Simulation summary

According to DFT-PBEsol, Sn3Ge3Se3STe2 (space group Cm) has a mean distance from Se to its 3 nearest neighbours of 2.811 Å and a mean distance from S to its 3 nearest neighbours of 2.675 Å.